DFT results

formula; space group; system; method; computed E_gap [eV]
Ni2Pd8Ga; C2/m; spins ferromagnetic; r²SCAN; 0.00
SrTiIrGa; F-43m; -; r²SCAN; 0.61
stillwellite-type barium borophosphate; -; -; AM05; 5.80
C8H10N2O6; P1; +1.2% uniaxial strain along [100]; HSE06+D3(BJ); 4.39